Relaxed structures from a DFT study of a free-standing 1.19 nm thick (111) film of Au (Fm-3m); 5 atomic layers, with 6.8 N atoms/nm² adsorbed in an ordered layer on the top face

They can include metastable forms, forms that only their symmetry keeps from distorting, and reference structures, such as a clean host or a free molecule. Many lattices were held, and may come from another functional.

A film (10 Au and 1 N atoms), relaxed in PBEsol:
11
Lattice="4.3776 2.5274 0 -1.4592 2.5274 0 0 0 24.5" pbc="T T F"
Au 0.018 3.379 7.631
Au 2.934 3.377 7.625
Au 0.004 0.021 9.959
Au 1.465 2.55 9.96
Au -0.015 1.73 12.285
Au 2.894 1.727 12.27
Au 1.465 0.947 14.619
Au 2.889 3.451 14.568
Au 0.047 0.144 16.855
Au 1.316 2.563 17.073
N 2.966 1.831 17.956

A film (10 Au and 1 N atoms), relaxed in PBEsol:
11
Lattice="4.3776 2.5274 0 -1.4592 2.5274 0 0 0 24.5" pbc="T T F"
Au 1.389 0.868 7.657
Au 2.846 3.394 7.652
Au 1.384 2.55 9.986
Au 4.302 2.549 9.986
Au -0.087 1.701 12.314
Au 2.822 1.695 12.296
Au 1.41 0.88 14.649
Au 2.831 3.385 14.594
Au -0.003 0.064 16.881
Au 1.265 2.481 17.111
N 2.92 1.751 17.986

A film (10 Au and 1 N atoms), relaxed in r2SCAN:
11
Lattice="4.3776 2.5274 0 -1.4592 2.5274 0 0 0 24.5" pbc="T T F"
Au 1.377 0.86 7.526
Au 2.836 3.388 7.51
Au 1.379 2.547 9.917
Au 4.293 2.544 9.92
Au -0.076 1.707 12.3
Au 2.826 1.697 12.28
Au 2.841 3.391 14.616
Au 1.419 0.885 14.709
Au -0.002 0.064 16.965
Au 1.258 2.477 17.254
N 2.931 1.758 18.115

A film (10 Au and 1 N atoms), relaxed in PBEsol:
11
Lattice="4.3776 2.5274 0 -1.4592 2.5274 0 0 0 24.5" pbc="T T F"
Au 1.416 0.841 7.584
Au 2.871 3.366 7.585
Au 1.399 2.516 9.92
Au 4.321 2.518 9.915
Au -0.09 1.657 12.235
Au 2.839 1.663 12.235
Au 1.401 0.832 14.531
Au 2.807 3.329 14.579
Au 0.035 0.044 16.832
Au 1.729 2.707 17.238
N 1.458 0.865 17.988

A film (10 Au and 1 N atoms), relaxed in r2SCAN:
11
Lattice="4.3776 2.5274 0 -1.4592 2.5274 0 0 0 24.5" pbc="T T F"
Au 1.387 0.824 7.436
Au 2.839 3.348 7.441
Au 1.38 2.505 9.847
Au 4.295 2.503 9.829
Au -0.112 1.644 12.182
Au 2.831 1.658 12.227
Au 1.356 0.806 14.508
Au 2.766 3.306 14.667
Au 0.114 0.089 16.919
Au 1.817 2.758 17.444
N 1.513 0.897 18.142
